At the r2SCAN+rVV10 level, substitutional lanthanum on the molybdenum site in 2H-molybdenum diselenide shows a r$_{min}$(La–Se), charge state q = 0 of 2.80 angstrom, an off-centre displacement of the La atom at charge 0 of 0.02 angstrom, a r$_{min}$(La–Se), charge state q = -2 of 2.79 angstrom and an off-centre displacement of the La atom at charge -2 of 0.01 angstrom.
At the DD-RSH-CAM level, La on As's site in As2Se3 [C2/m] (on the 4i site with 3 Se neighbours at a mean 2.47 Å) shows a r$_{min}$(La–Se), charge state q = 0 of 3.01 angstrom and an off-centre displacement of the La atom at charge 0 of 0.98 angstrom.